DFT results

Calculations on intermetallic Mg3Y3Au2Cu [P-62m, #189] with PET-OMat-S (machine-learned potential) yield a formation energy of -0.55 eV per atom.